amorphous mixed oxide of indium, gallium and zinc in the atomic proportions 4:1:1, Zn atom (bonded to 4 O; 2.89 Å from the defect) at an O vacancy holding one H (charge -1; as H on metal; the missing O was bonded to 2 In, 1 Ga and 1 Zn; nearest metals In at 1.7 Å, Ga at 1.8 Å, Zn at 2.3 Å, In at 2.5 Å and Zn at 3.8 Å) / r²SCAN (remark: not checked against measurements; a learned potential made the glass; metals trap two of the electrons, and in HSE06 such forms are almost never as stable as charge +1; without the cell's charged background, about 0.2 eV higher per unit of positive charge; with the core hole its sign may differ) / initial-state Zn 1s binding-energy shift (relative to its element's mean in the defect-free film): -0.22 eV / initial-state Zn 1s binding-energy shift (relative to the same atom without the defect): 0.10 eV
a-Ga-Zn-O (cation ratio Ga:Zn = 1:5), Zn atom (bonded to 4 O; 3.96 Å from the defect) at an O vacancy (charge 0; the missing O was bonded to 1 Ga and 3 Zn; nearest metals Zn at 1.6 Å, Ga at 1.6 Å, Zn at 2.4 Å, Zn at 2.4 Å and Ga at 3.2 Å) / r²SCAN (remark: not checked against measurements; a learned potential made the glass; with the core hole its sign may differ) / initial-state Zn 1s binding-energy shift (relative to its element's mean in the defect-free film): -0.25 eV / initial-state Zn 1s binding-energy shift (relative to the same atom without the defect): -0.16 eV
a-In-Zn-O (cation ratio In:Zn = 1:1), Zn atom (bonded to 4 O; 3.73 Å from the defect) at an O vacancy (charge +2; the missing O was bonded to 1 In and 2 Zn; nearest metals Zn at 2.1 Å, Zn at 2.1 Å, In at 2.5 Å, In at 3.4 Å and Zn at 3.5 Å) / r²SCAN (remark: not checked against measurements; a learned potential made the glass; without the cell's charged background, about 0.2 eV higher per unit of positive charge; with the core hole its sign may differ) / initial-state Zn 1s binding-energy shift (relative to its element's mean in the defect-free film): -0.15 eV / initial-state Zn 1s binding-energy shift (relative to the same atom without the defect): -0.09 eV
amorphous In-Ga-Zn oxide (In:Ga:Zn = 1:3:2), Zn atom (bonded to 4 O; 3.72 Å from the defect) at interstitial H (charge -1; as H on metal; nearest metals Ga at 1.8 Å, In at 1.9 Å, Ga at 3.1 Å, Ga at 3.3 Å and Ga at 3.3 Å) / r²SCAN (remark: not checked against measurements; a learned potential made the glass; usually not the lowest form at this charge; includes a lasting rearrangement of the glass; without the cell's charged background, about 0.2 eV higher per unit of positive charge; with the core hole its sign may differ) / initial-state Zn 1s binding-energy shift (relative to its element's mean in the defect-free film): -0.04 eV / initial-state Zn 1s binding-energy shift (relative to the same atom without the defect): 0.04 eV
a-In-Zn-O (cation ratio In:Zn = 1:3), Zn atom (bonded to 4 O; 3.53 Å from the defect) at an O vacancy (charge +2; the missing O was bonded to 1 In and 3 Zn; nearest metals Zn at 2.1 Å, Zn at 2.1 Å, In at 2.5 Å, Zn at 2.8 Å and In at 3.3 Å) / r²SCAN (remark: not checked against measurements; a learned potential made the glass; without the cell's charged background, about 0.2 eV higher per unit of positive charge; with the core hole its sign may differ) / initial-state Zn 1s binding-energy shift (relative to its element's mean in the defect-free film): -0.43 eV / initial-state Zn 1s binding-energy shift (relative to the same atom without the defect): -0.06 eV
amorphous mixed oxide of indium, gallium and zinc in the atomic proportions 2:1:3, Zn atom (bonded to 4 O; 3.30 Å from the defect) at an O vacancy holding one H (charge +1; as H on metal; the missing O was bonded to 1 In and 2 Zn; nearest metals Zn at 1.8 Å, In at 2.0 Å, Zn at 2.6 Å, Zn at 3.4 Å and Zn at 3.4 Å) / r²SCAN (remark: not checked against measurements; a learned potential made the glass; without the cell's charged background, about 0.2 eV higher per unit of positive charge; with the core hole its sign may differ) / initial-state Zn 1s binding-energy shift (relative to its element's mean in the defect-free film): 0.39 eV / initial-state Zn 1s binding-energy shift (relative to the same atom without the defect): 0.08 eV
a-In-Zn-O (cation ratio In:Zn = 1:5), Zn atom (bonded to 4 O; 3.45 Å from the defect) at an O vacancy holding one H (charge +1; as H on metal; the missing O was bonded to 1 In and 3 Zn; nearest metals Zn at 2.0 Å, Zn at 2.2 Å, In at 2.6 Å, Zn at 2.7 Å and Zn at 3.2 Å) / r²SCAN (remark: not checked against measurements; a learned potential made the glass; without the cell's charged background, about 0.2 eV higher per unit of positive charge; with the core hole its sign may differ) / initial-state Zn 1s binding-energy shift (relative to its element's mean in the defect-free film): -0.05 eV / initial-state Zn 1s binding-energy shift (relative to the same atom without the defect): 0.10 eV
a-In-Zn-O (cation ratio In:Zn = 1:2), Zn atom (bonded to 4 O; to 5 O without the defect; 1.80 Å from the defect) at an O vacancy (charge 0; the missing O was bonded to 1 In and 3 Zn; nearest metals Zn at 1.5 Å, Zn at 1.7 Å, Zn at 1.8 Å, In at 2.8 Å and In at 2.9 Å) / r²SCAN (remark: not checked against measurements; a learned potential made the glass; with the core hole its sign may differ) / initial-state Zn 1s binding-energy shift (relative to its element's mean in the defect-free film): 0.50 eV / initial-state Zn 1s binding-energy shift (relative to the same atom without the defect): 0.67 eV
amorphous mixed oxide of indium, gallium and zinc in the atomic proportions 1:2:1, Zn atom (bonded to 4 O; 2.92 Å from the defect) at an O vacancy with one H 3.9 Å away (charge -1; as H on metal; the missing O was bonded to 2 Ga and 1 Zn; the metals nearest to the vacant site are Ga at 1.3 Å, Ga at 2.1 Å, In at 2.1 Å, Ga at 3.3 Å and Ga at 3.4 Å) / r²SCAN (remark: not checked against measurements; a learned potential made the glass; metals trap two of the electrons, and in HSE06 such forms are almost never as stable as charge +1; without the cell's charged background, about 0.2 eV higher per unit of positive charge; with the core hole its sign may differ) / initial-state Zn 1s binding-energy shift (relative to its element's mean in the defect-free film): -0.33 eV / initial-state Zn 1s binding-energy shift (relative to the same atom without the defect): 0.00 eV
amorphous In-Ga-Zn oxide (In:Ga:Zn = 1:3:6), Zn atom (bonded to 3 O; to 4 O without the defect; 2.68 Å from the defect) at an O vacancy holding one H (charge -1; as H on metal; the missing O was bonded to 1 Ga and 3 Zn; nearest metals Zn at 1.9 Å, Zn at 2.0 Å, Ga at 2.1 Å, Zn at 2.7 Å and Ga at 2.8 Å) / r²SCAN (remark: not checked against measurements; a learned potential made the glass; metals trap two of the electrons, and in HSE06 such forms are almost never as stable as charge +1; without the cell's charged background, about 0.2 eV higher per unit of positive charge; with the core hole its sign may differ) / initial-state Zn 1s binding-energy shift (relative to its element's mean in the defect-free film): 0.79 eV / initial-state Zn 1s binding-energy shift (relative to the same atom without the defect): 0.76 eV
amorphous mixed oxide of indium, gallium and zinc in the atomic proportions 1:1:4, Zn atom (neighbours O at 1.92, 1.93, 1.97 and 1.99 Å; nearest metal Ga at 3.14 Å; 2.4 Å from the defect) at interstitial H (charge +1; as a hydroxyl; nearest metals Zn at 2.4 Å, Ga at 2.4 Å, Zn at 2.6 Å, In at 2.7 Å and Ga at 3.3 Å) / r²SCAN (remark: not checked against measurements; a learned potential made the glass; includes a lasting rearrangement of the glass; without the cell's charged background, about 0.2 eV higher per unit of positive charge; with the core hole its sign may differ) / initial-state Zn 1s binding-energy shift (relative to its element's mean in the defect-free film): 0.07 eV / initial-state Zn 1s binding-energy shift (relative to the same atom without the defect): 0.54 eV
a-Ga-Zn-O (cation ratio Ga:Zn = 1:1), Zn atom (bonded to 4 O; 3.28 Å from the defect) at interstitial H (charge -1; as a hydroxyl; nearest metals Ga at 2.4 Å, Zn at 2.5 Å, Zn at 2.5 Å, Ga at 2.8 Å and Ga at 3.0 Å) / r²SCAN (remark: not checked against measurements; a learned potential made the glass; metals trap two of the electrons; without the cell's charged background, about 0.2 eV higher per unit of positive charge; with the core hole its sign may differ) / initial-state Zn 1s binding-energy shift (relative to its element's mean in the defect-free film): 0.17 eV / initial-state Zn 1s binding-energy shift (relative to the same atom without the defect): 0.15 eV
amorphous mixed oxide of indium, gallium and zinc in the atomic proportions 2:3:1, Zn atom (bonded to 5 O; 2.63 Å from the defect) at interstitial H (charge -1; as H on metal; nearest metals In at 1.8 Å, Ga at 1.9 Å, In at 2.5 Å, Zn at 2.6 Å and In at 3.2 Å) / r²SCAN (remark: not checked against measurements; a learned potential made the glass; usually not the lowest form at this charge; without the cell's charged background, about 0.2 eV higher per unit of positive charge; with the core hole its sign may differ) / initial-state Zn 1s binding-energy shift (relative to its element's mean in the defect-free film): 0.01 eV / initial-state Zn 1s binding-energy shift (relative to the same atom without the defect): -0.14 eV
InGaZnO4 (amorphous), Zn atom (bonded to 4 O; 3.36 Å from the defect) at an O vacancy (charge +2; the missing O was bonded to 2 Ga and 1 Zn; nearest metals Zn at 2.1 Å, Ga at 2.4 Å, Zn at 2.9 Å, Ga at 2.9 Å and In at 3.1 Å) / r²SCAN (remark: not checked against measurements; a learned potential made the glass; without the cell's charged background, about 0.2 eV higher per unit of positive charge; with the core hole its sign may differ) / initial-state Zn 1s binding-energy shift (relative to its element's mean in the defect-free film): 0.19 eV / initial-state Zn 1s binding-energy shift (relative to the same atom without the defect): 0.04 eV
amorphous mixed oxide of indium, gallium and zinc in the atomic proportions 1:1:2, Zn atom (bonded to 4 O; 3.94 Å from the defect) at interstitial H (charge -1; as a hydroxyl; nearest metals Zn at 2.5 Å, Zn at 2.5 Å, Zn at 2.7 Å, Ga at 2.8 Å and In at 3.1 Å) / r²SCAN (remark: not checked against measurements; a learned potential made the glass; it may ionize in a larger cell; metals trap two of the electrons, and in HSE06 such forms are almost never as stable as charge +1; includes a lasting rearrangement of the glass; without the cell's charged background, about 0.2 eV higher per unit of positive charge; with the core hole its sign may differ) / initial-state Zn 1s binding-energy shift (relative to its element's mean in the defect-free film): -0.52 eV / initial-state Zn 1s binding-energy shift (relative to the same atom without the defect): 0.04 eV
a-Ga-Zn-O (cation ratio Ga:Zn = 1:2), Zn atom (bonded to 4 O; 2.29 Å from the defect) at interstitial H (charge +1; as a hydroxyl; nearest metals Zn at 2.3 Å, Zn at 2.4 Å, Ga at 2.5 Å, Zn at 2.8 Å and Zn at 3.0 Å) / r²SCAN (remark: not checked against measurements; a learned potential made the glass; without the cell's charged background, about 0.2 eV higher per unit of positive charge; with the core hole its sign may differ) / initial-state Zn 1s binding-energy shift (relative to its element's mean in the defect-free film): -0.37 eV / initial-state Zn 1s binding-energy shift (relative to the same atom without the defect): -0.03 eV
amorphous mixed oxide of indium, gallium and zinc in the atomic proportions 2:1:2, Zn atom (bonded to 4 O; 3.12 Å from the defect) at an O vacancy (charge +2; the missing O was bonded to 2 In and 1 Ga; nearest metals Ga at 2.0 Å, In at 2.4 Å, In at 2.4 Å, Zn at 3.1 Å and Ga at 3.3 Å) / r²SCAN (remark: not checked against measurements; a learned potential made the glass; without the cell's charged background, about 0.2 eV higher per unit of positive charge; with the core hole its sign may differ) / initial-state Zn 1s binding-energy shift (relative to its element's mean in the defect-free film): 0.19 eV / initial-state Zn 1s binding-energy shift (relative to the same atom without the defect): 0.33 eV
amorphous mixed oxide of indium, gallium and zinc in the atomic proportions 5:1:6, Zn atom (bonded to 5 O; to 6 O without the defect; 3.53 Å from the defect) at an O vacancy (charge +2; the missing O was bonded to 1 In, 1 Ga and 2 Zn; nearest metals Zn at 1.9 Å, Zn at 2.2 Å, Ga at 2.4 Å, In at 2.6 Å and Zn at 3.1 Å) / r²SCAN (remark: not checked against measurements; a learned potential made the glass; without the cell's charged background, about 0.2 eV higher per unit of positive charge; with the core hole its sign may differ) / initial-state Zn 1s binding-energy shift (relative to its element's mean in the defect-free film): 0.04 eV / initial-state Zn 1s binding-energy shift (relative to the same atom without the defect): -0.27 eV
amorphous Ga-Zn oxide (Ga:Zn = 2:1), Zn atom (bonded to 4 O; 3.74 Å from the defect) at an O vacancy (charge 0; the missing O was bonded to 2 Ga and 2 Zn; nearest metals Zn at 1.6 Å, Zn at 1.6 Å, Ga at 1.9 Å, Ga at 2.5 Å and Ga at 3.5 Å) / r²SCAN (remark: not checked against measurements; a learned potential made the glass; with the core hole its sign may differ) / initial-state Zn 1s binding-energy shift (relative to its element's mean in the defect-free film): 0.40 eV / initial-state Zn 1s binding-energy shift (relative to the same atom without the defect): -0.22 eV
amorphous In-Ga-Zn oxide (In:Ga:Zn = 1:4:1), Zn atom (bonded to 4 O; 2.93 Å from the defect) at an O vacancy holding two H (charge +2; as one H on metal and a hydroxyl; the missing O was bonded to 1 In, 1 Ga and 1 Zn; nearest metals Ga at 2.1 Å, Zn at 2.2 Å, In at 2.7 Å, Ga at 2.8 Å and Zn at 3.1 Å) / r²SCAN (remark: not checked against measurements; a learned potential made the glass; without the cell's charged background, about 0.2 eV higher per unit of positive charge; with the core hole its sign may differ) / initial-state Zn 1s binding-energy shift (relative to its element's mean in the defect-free film): 0.06 eV / initial-state Zn 1s binding-energy shift (relative to the same atom without the defect): 0.01 eV
amorphous mixed oxide of indium, gallium and zinc in the atomic proportions 3:1:1, Zn atom (bonded to 4 O; 3.51 Å from the defect) at an O vacancy with one H 3.4 Å away (charge -1; as H on metal; the missing O was bonded to 2 In, 1 Ga and 1 Zn; the metals nearest to the vacant site are In at 1.9 Å, In at 1.9 Å, In at 2.5 Å, Zn at 2.5 Å and Ga at 3.3 Å) / r²SCAN (remark: not checked against measurements; a learned potential made the glass; metals trap two of the electrons, and in HSE06 such forms are almost never as stable as charge +1; without the cell's charged background, about 0.2 eV higher per unit of positive charge; with the core hole its sign may differ) / initial-state Zn 1s binding-energy shift (relative to its element's mean in the defect-free film): 0.06 eV / initial-state Zn 1s binding-energy shift (relative to the same atom without the defect): 0.13 eV
a-In-Zn-O (cation ratio In:Zn = 2:1), Zn atom (bonded to 4 O; 3.83 Å from the defect) at interstitial H (charge -1; as a hydroxyl; nearest metals Zn at 2.5 Å, Zn at 2.6 Å, Zn at 2.6 Å, In at 2.7 Å and In at 2.8 Å) / r²SCAN (remark: not checked against measurements; a learned potential made the glass; it may ionize in a larger cell; metals trap two of the electrons, and in HSE06 such forms are almost never as stable as charge +1; without the cell's charged background, about 0.2 eV higher per unit of positive charge; with the core hole its sign may differ) / initial-state Zn 1s binding-energy shift (relative to its element's mean in the defect-free film): 0.34 eV / initial-state Zn 1s binding-energy shift (relative to the same atom without the defect): -0.19 eV